DFT results

We ran DFT-HSE06 on the point defect P_O (3-fold site) in gadolinium niobate (C2/c, #15) (substituted fraction x = 1/16) and found that its calculated E_LUMO − E_HOMO is 1.407 eV and its maximum site-projected spin moment is 6.879 μ_B.
When the neutral point defect v_Si in NbMoSi (Pnma, #62) (24-atom supercell, referenced to the pure elements) is calculated with DFT-r2SCAN, the E_f is 3.13 eV.
When the point defect Mg_Zn in ScCo2ZnGe2 (P-3m1, #164) (substituted fraction x = 1/6) is calculated with MACE-MPA-0 (machine-learned potential), the substitution energy E_sub is -0.10 eV.
We ran SevenNet-l3i5 (machine-learned potential) on Sc4IrCuAuIn (P2/m, #10) and found that its ΔE_f is -0.64 eV per atom.
When In substituting for Bi in La4Bi2AsN2 (C2/m) (1 in 6) is calculated with DFT-PBEsol, the mean density of states in a window of roughly ±0.4 eV centred on E_F is 0.294 states/eV per atom.
When In3Al2As4Sb (010) (Imm2, #44) (film 4.3 angstroms in thickness) is calculated with PBEsol+D3 (remark: doubtful: it includes the strain energy of another functional's geometry), the surface energy σ is 0.67 J/m².
We ran DFT-r2SCAN on the point defect Lu_U in UV2 (Fd-3m, #227) (substituted fraction x = 1/8) and found that its mean density of states in a window of roughly ±0.4 eV centred on E_F is 1.628 states/eV per atom.
When the neutral point defect v_S (site 2 of 8) in Hf2ZrTiS8 (P3m1, #156) (36-atom supercell, referenced to the pure elements) is calculated with r2SCAN+D3(BJ), the E_f is 4.51 eV.
We ran vdW-DF-cx on CrWN2 (R3m, #160) (remark: not the ground state) and found that its mean density of states in a window of roughly ±0.2 eV centred on E_F is 0.807 states/eV per atom, its Fermi-surface average of v_F is 2.390 10⁵ m/s, its electron spin polarization in an energy window around E_F is 19.87 % and its maximum site-projected spin moment is 2.094 μ_B.
When TiVRuSn (110) (F-43m, #216) (film 6.7 angstroms in thickness) is calculated with HSE12s, the work function is 4.36 eV.
When the point defect Cd_Si in β-tungsten disilicide (substituted fraction x = 1/18) is calculated with PET-OMAD-S (machine-learned potential), the substitution energy E_sub is 2.02 eV.
When YHBrI (P-3m1) is calculated with HSE06+D3, the calculated bandgap energy is 4.09 eV.
When the neutral point defect v_Hf in MnHfAs2 (P-3m1, #164) (supercell of 32 atoms) is calculated with r2SCAN+rVV10, the mean density of states in a window of roughly ±0.4 eV centred on E_F is 0.291 states/eV per atom, the electron spin polarization in an energy window around E_F is 21.41 %, the cell spin magnetic moment is 32.38 μ_B and the maximum site-projected spin moment is 4.161 μ_B.
When Ti substituting for Y in γ-Y2Si2O7 (P21/c) (1 in 8) is calculated with DFT-r2SCAN, the cell spin magnetic moment is 1 μ_B and the maximum site-projected spin moment is 0.792 μ_B.
When Ag2HgSiS3Te (Cm) is calculated with LAK, the calculated bandgap energy is 0.72 eV.
We ran MACE-MPA-0 (machine-learned potential) on YMn2Si (11-20) (R3m, #160) (film 11.5 angstroms in thickness) and found that its surface energy σ is 1.70 J/m².
We ran HISS on a free-standing 2D crystal of Ti2SiAsTe2 and found that its work function is 4.94 eV.
When PdPt3Se8 (R-3) is calculated with DFT-r2SCAN, the volume per atom is 19.8 Å^3/atom.
When LaPdAs (Cmcm, #63) is calculated with SevenNet-0 (machine-learned potential), the c44 is 21.47 GPa, the Poisson's ratio (Hill) is 0.380, the v_L (polycrystal) is 3.903 km s⁻¹, the transverse elastic wave velocity in the polycrystal is 1.719 km s⁻¹ and the Debye temperature derived from elastic moduli is 204.0 K.
We ran r2SCAN+D3(BJ) on the point defect Ge_Bi (site 3 of 4) in bismuth monobromide (P-1, #2) (substituted fraction x = 1/16) and found that its cell spin magnetic moment is 1 μ_B and its maximum site-projected spin moment is 0.314 μ_B.
We ran GLLB-SC on Ba2TeH2 (I4/mmm, #139) (remark: doubtful) and found that its harmonic average of the effective mass of holes over crystal directions is 0.886 m_e.
When the (110) face of potassium hexafluoronickelate(IV) (Fm-3m, #225) (film 5.7 angstroms in thickness) is calculated with r2SCAN+rVV10, the surface energy σ is 0.33 J/m².
When V2ZrCrN4 (Pmmm, #47) is calculated with DFT-r2SCAN, the ΔE_f is -1.22 eV per atom.
We ran TM on TaFeGe (010) (Pnma, #62) (film 7.6 angstroms in thickness) and found that its calculated bandgap energy is 0.00 eV.
We ran DFT-HSE06 on P substituting for O (site 4 of 4) in Zn3Ta2O8 (C2/c) (1 in 16) and found that its cell length a is 9.116 Å, its b-axis lattice constant is 8.564 Å, its lattice constant c is 9.638 Å, its average of the 3 shortest interatomic distances from the doping site is 2.322 Å and its volumetric strain based on volume per atom is 5.197 %.
We ran DFT-PBEsol on FeRh4AuGa2 (P4/mmm, #123) and found that its cell length a is 4.048 Å and its lattice constant c is 6.756 Å.
We ran DFT-r2SCAN on the (100) surface of CaRuCoAs2 (I-4m2) (5.9 Å film) and found that its mean density of states in a window of roughly ±0.2 eV centred on E_F is 0.607 states/eV per atom.
We ran DFT-r2SCAN on the (010) surface of Pt3Ni4 (Immm) (8.9 Å film) and found that its mean density of states in a window of roughly ±0.2 eV centred on E_F is 0.909 states/eV per atom, its electron spin polarization in an energy window around E_F is -63.92 % and its maximum site-projected spin moment is 1.052 μ_B.
We ran r2SCAN+rVV10 on the neutral point defect H_i in KScSe2 (R-3m, #166) (supercell of 28 atoms) and found that its calculated maximum gap around the Fermi energy is 1.642 eV and its calculated E_LUMO − E_HOMO is 0.000 eV.
We ran DFT (LDA) on Fe substituting for Ru in hcp Ru (P63/mmc) (1 in 36) and found that its mean density of states in a window of roughly ±0.4 eV centred on E_F is 0.811 states/eV per atom, its electron spin polarization in an energy window around E_F is -0.11 %, its cell spin magnetic moment is 0.710 μ_B and its maximum site-projected spin moment is 0.831 μ_B.
When In substituting for Mg in SrMg2Cu2Sn2 (R-3m) (1 in 8) is calculated with SG4 (remark: doubtful: it includes the strain energy of another functional's geometry), the substitution energy E_sub is 0.49 eV.
We ran PBEsol+DMFT on CoGa4Al (I4/mcm, #140) and found that its long-time d-shell moment in the paramagnet (maximum over sites) is 0.081 μ_B and its maximum short-time (τ = 0) d-shell moment is 1.349 μ_B.